Calculated properties

* rhombohedral ordered Ba0.5Sr0.5ICl (R3m, #160): HSE06 (remark: doubtful: the cell and its end members may not have kept one structure) energy of mixing ΔE_mix (reference states: BaSrCl4 and BaSrI4, both in space group R-3m) 79.40 meV per atom